[MACE-MPA-0 (machine-learned potential)] Y4Ti4Si3Ge (I4mm): Hill shear modulus = 53.68 GPa, Young's modulus (Voigt–Reuss–Hill average) = 132.8 GPa, highest zone-center phonon frequency of the computed cell = 284.0 cm^-1, alloy formation enthalpy from the P4/nmm parent compounds YTiGe and YTiSi = 0.361 meV atom⁻¹, νH = 0.237, isotropic aggregate VP = 5.715 km s⁻¹
[PET-OMat-S (machine-learned potential)] Cr₂N₃V₄ (C2, No. 5): Hill shear modulus = 129.3 GPa, Young's modulus (Voigt–Reuss–Hill average) = 333.8 GPa, νH = 0.291, isotropic aggregate VP = 8.318 km s⁻¹, S-wave velocity of the polycrystalline material = 4.520 km s⁻¹, θD^el = 692.4 K
[rVV10] At₂I (C2, No. 5): Hill shear modulus = 5.30 GPa, Young's modulus (Voigt–Reuss–Hill average) = 14.20 GPa, νH = 0.339
[PBEsol] CdHg₃SeTe₃ (Cm, No. 8): Hill shear modulus = 14.12 GPa, Young's modulus (Voigt–Reuss–Hill average) = 38.26 GPa, highest zone-center phonon frequency of the computed cell = 172.0 cm^-1, alloy formation enthalpy from the I4̄2m parent compounds CdHg₃Se₄ and CdHg₃Te₄ = 5.280 meV atom⁻¹, νH = 0.355, isotropic aggregate VP = 2.907 km s⁻¹